Simulation summary

- TaWMo2 in Fm-3m: WC density of states within about 0.2 eV of the Fermi level 0.458 states/eV per atom